{"formula": "cobalt tetraborate", "sg": "Cmcm", "case": "ferromagnetic", "xc": "HSE06", "computed band gap [eV]": 5.02}